DFT results

* ordered W0.5Mo0.5(1 0 0) surface [#65], thickness t = 11.1 Å: DFT-PBEsol work function 4.12 eV
* LiYGa4 [P-6m2], (11-20) surface, 4.4 Å film: DFT-PBE work function 4.03 eV
* sodium lithium telluride Na2LiTe3 [#63], (1 0 0) slab, thickness t = 7.0 Å: DFT-PBE work function 3.53 eV
* IrCo3Ni2 [P-3m1], (10-10) surface, 4.4 Å film: DFT-PBEsol work function 4.91 eV